Al3Hf2 [Fdd2] was studied in r2SCAN+rVV10, where its net magnetic moment equals 0.00 μB/atom.